Computed values

With r2SCAN meta-GGA, we obtain for Y$_2$AgIn$_2$ (P6$_3$/mmc, No. 194) a net magnetization of 0.00 Bohr magnetons per atom.

Calculations on SrMn$_2$Co$_2$Al$_2$Si$_2$ (P4mm, No. 99) with r2SCAN meta-GGA yield a net magnetization of 0.00 Bohr magnetons per atom.

With r2SCAN meta-GGA, we obtain for SrBiNbO$_5$ (Pnma, No. 62) a net magnetization of 0.00 Bohr magnetons per atom.

With HSE06 hybrid DFT, we obtain for chalcopyrite CdSiAs$_2$ a net magnetization of 0.00 Bohr magnetons per atom.

With r2SCAN meta-GGA, we obtain for WMn2B2 (Cmmm) a net magnetization of 0.65 Bohr magnetons per atom.

Calculations on BeAl$_2$C$_2$ (P$\bar{3}$m1, No. 164) with r2SCAN meta-GGA yield a net magnetization of 0.00 Bohr magnetons per atom.

With r2SCAN meta-GGA, we obtain for V$_5$Pd$_2$Au$_4$ (I4/mmm, No. 139) a net magnetization of 0.08 Bohr magnetons per atom.

Calculations on Ti2Co2NiCuInGa (Pmm2) with r2SCAN meta-GGA yield a net magnetization of 0.34 Bohr magnetons per atom.

With r2SCAN meta-GGA, we obtain for SrNi$_4$Si (Pnma, No. 62) a net magnetization of 0.00 Bohr magnetons per atom.

Calculations on MgCo$_3$Zn$_2$ (P4/mmm, No. 123) with r2SCAN meta-GGA yield a net magnetization of 0.00 Bohr magnetons per atom.

With r2SCAN+U, we obtain for GaTiO3 (Pnnm) a net magnetization of 0.00 Bohr magnetons per atom.

With r2SCAN meta-GGA, we obtain for Zn4Ge5As6Te (F-43m) a net magnetization of 0.00 Bohr magnetons per atom.